Simulation summary

Q: What does r2SCAN+rVV10 give for the reaction N(g) → N(surface) on N-adsorbed Al(111) (θ = 3.6 N/nm², initially adsorbate-free surface) (0.83 nm² cell) (remark: this method missed its lab check; a rebuilt layer, which a real surface needn't reach)?
A: The mean reaction energy between zero coverage and this coverage is -6.50 eV.

Q: What does RPBE//r2SCAN+rVV10 give for the reaction HCl(g) → HCl(surface, split or whole) on Si₀.₅Ge₀.₅(100)-(2×1) with one H per dimer atom, at an adsorbed HCl amount of 2.4 nm⁻² (1.23 nm² cell) (remark: r2SCAN+rVV10 missed its lab check on metals; a rebuilt layer, which a real surface needn't reach; one random arrangement of the alloy)?
A: The mean reaction energy between zero coverage and this coverage is -0.46 eV and the mean differential reaction energy over the coverage step from 1.6 per nm² to this coverage is -0.50 eV.

Q: What does r2SCAN+rVV10 give for the reaction NH2(surface) + HCl(g) → Cl(surface) + NH3(g) on β-Si₃N₄(0001) terminated by 6.0 NH₂ and 6.0 NH per nm², after substitution of 4.0 NH₂ per nm² by Cl (1.50 nm² cell) (remark: not checked against measurements)?
A: The mean reaction energy between zero coverage and this coverage is -0.42 eV and the mean differential reaction energy over the coverage step from 2.0 per nm² to this coverage is -0.36 eV.

Q: What does HSE06//r2SCAN+rVV10 give for the reaction O(surface) + 2 HF(g) → 2 F(surface) + H2O(g) on fluorinated α-Al₂O₃(0001) surface bearing 15.3 bridging F/nm², after 2.2 O/nm² were each substituted by 2 F (1.37 nm² cell) (remark: not checked against measurements; a rebuilt layer, which a real surface needn't reach)?
A: The mean reaction energy between zero coverage and this coverage is -0.52 eV and the mean differential reaction energy over the coverage step from 1.5 per nm² to this coverage is -1.42 eV.

Q: What does RPBE//r2SCAN+rVV10 give for the reaction HBr(g) → Br(surface) + 1/2 H2(g) on clean p(2×2)-reconstructed Ge(100) surface with asymmetric (buckled) dimers after uptake of 6.3 Br atoms/nm² (1.28 nm² cell) (remark: r2SCAN+rVV10 missed its lab check on metals)?
A: The mean reaction energy between zero coverage and this coverage is -0.95 eV.

Task: estimate the HSE06//r2SCAN+rVV10 result for the reaction O(surface) + 2 HF(g) → 2 F(surface) + H2O(g) on F-terminated α-cristobalite SiO₂(101) surface (4.9 F/nm²) after replacement of 2.5 O atoms per nm² with 2 F each (1.63 nm² cell) (remark: not checked against measurements).
Answer: mean reaction energy between zero coverage and this coverage -0.74 eV and mean differential reaction energy over the coverage step from 1.8 per nm² to this coverage -1.21 eV

Q: What does r2SCAN+rVV10 give for the reaction F(g) → F(surface) on Ru(0001) precovered with 1/4 ML O in hcp hollow sites (2×2) after adsorption of 11.9 F atoms per nm² (1.01 nm² cell) (remark: this method missed its lab check; a rebuilt layer, which a real surface needn't reach)?
A: The mean reaction energy between zero coverage and this coverage is -3.67 eV.

Task: estimate the r2SCAN+rVV10 result for the reaction OH(surface) + HF(g) → F(surface) + H2O(g) on hydroxylated m-ZrO₂(1̄11) [4.5 bridging OH nm⁻², 4.5 OH nm⁻² → F] (1.33 nm² cell) (remark: not checked against measurements).
Answer: mean reaction energy between zero coverage and this coverage -0.49 eV and mean differential reaction energy over the coverage step from 3.0 per nm² to this coverage -0.42 eV

Q: What does HSE06//r2SCAN+rVV10 give for the reaction O(surface) + 1/2 S2(g) → S(surface) + 1/2 O2(g) on previously adsorbate-free (1̄11) face of monoclinic-phase HfO₂ in which 1.5 oxygen atoms per nm² have been exchanged for sulfur (1.31 nm² cell) (remark: not checked against measurements)?
A: The mean reaction energy between zero coverage and this coverage is 1.24 eV.

Task: estimate the HSE06//r2SCAN+rVV10 result for the reaction O(surface) + 1/2 S2(g) → S(surface) + 1/2 O2(g) on initially bare anatase TiO2(101), after replacing 2.6 O per nm² by S (1.16 nm² cell) (remark: not checked against measurements).
Answer: mean reaction energy between zero coverage and this coverage 1.89 eV

Q: What does HSE06//r2SCAN+rVV10 give for the reaction H(surface) + 1/2 Br2(g) → Br(surface) + 1/2 H2(g) on partially Br-substituted Si(110):H (one H per top Si atom, 4.8 H nm⁻² exchanged for Br) (1.25 nm² cell) (remark: r2SCAN+rVV10 missed its lab check on metals)?
A: The mean reaction energy between zero coverage and this coverage is -1.13 eV.

Task: estimate the r2SCAN+rVV10 result for the reaction H2O(g) → O(surface) + H2(g) on initially bare Cu(111), after adsorbing 1.5 O per nm² (0.66 nm² cell) (remark: this method missed its lab check).
Answer: mean reaction energy between zero coverage and this coverage 0.60 eV